At the AM05 level, chlorine substituting for oxygen (Cl_O) in AlZnNO in #26 (site fraction 1/8) (remark: doubtful: it includes the strain energy of another functional's geometry) shows a substitution energy of 5.06 eV.
According to PBEsol+DMFT, neutral antisite silicon on the tungsten sublattice (Si_W) in CoWZrSi2 in #119 (25-atom supercell) has a largest lasting moment of a d shell in the paramagnet of 0.962 μB and a largest instantaneous moment of a d shell of 1.632 μB.
According to r2SCAN, the (101) face of Cu2PSe4 in #121 (4.8 Å thick layer) has a mean distance to the nearest neighbour of 2.248 Å, a distance between the film's outermost nuclei of 3.488 Å and a shortest distance between two atoms of 2.184 Å.
According to HISS, a neutral oxygen interstitial (O_i) in Al8Fe4Eu in #139 (26-atom supercell) has a density of states within about 0.4 eV of the Fermi level of 0.239 states/eV per atom, a spin polarisation near the Fermi level of -14.82 %, a net spin moment of the cell of 33.74 μB and a largest spin moment on one atom of 6.845 μB.
At the SCAN+rVV10 level, Pd14NbSc in #123 shows a density of states within about 0.4 eV of the Fermi level of 0.946 states/eV per atom.
According to optB88-vdW, a 2D slab of PtSn4S8Se2 in #8 (number of layers: 1) has an ionization potential of 6.54 eV.
At the HSE06 level, a neutral Zn interstitial in Mg2CdZn5O8 in P3m1 (48-atom cell) shows a largest shift of a host atom of 1.881 Å.
At the HSEsol level, the (100) face of GaIn2As2Sb in #119 (8.6 Å thick layer) shows a calculated band gap of 1.09 eV.
At the vdW-DF3-opt1 level, arsenic substituting for sulfur (As_S) (site 3 of 4) in ZnCd6S4Se3 in #160 (site fraction 1/12) shows a substitution energy of 2.38 eV.
According to rev-vdW-DF2, the (100) face of Ir2Mg2Si in #127 (12.2 Å thick layer) (remark: doubtful: it includes the strain energy of another functional's geometry) has a surface energy of 1.96 J/m2.
At the PBEsol level, In3Ga3P2As4 in C222 shows a formation energy of -0.25 eV/atom.
At the PBEsol level, the (110) face of Zn2Ag8Sc in #12 (7.9 Å thick layer) shows a density of states within about 0.2 eV of the Fermi level of 0.449 states/eV per atom.